First-principles data

r2SCAN gives C at the Σ11 (113)[1-10] symmetric tilt grain boundary of fcc Rh (one impurity atom per 0.84 nm²) (remark: not checked against measurements) a FS segregation energy with the solute in its most stable site on either fracture surface, interstitial site in bulk Rh as zero (negative = bound) of -1.13 eV.